Crystal & Symmetry & System & Functional & Remark & Net spin on all the Mn atoms [electrons] & Net spin on all the O atoms [electrons] & Net spin on all the Sr atoms [electrons] & Net spin on all the Ti atoms [electrons] \\
\hline
tetragonal SrTiO$_3$ & I4/mcm, #140 & Mn$_{Ti}$ defect, defect charge 0, electron spin 3/2, point symmetry ~C1 & r2SCAN on HSE06 geometries & some of the distortion may be the host's own; its structure isn't quite that of the measured centre & 2.74 & 0.23 & 0.01 & 0.02 \\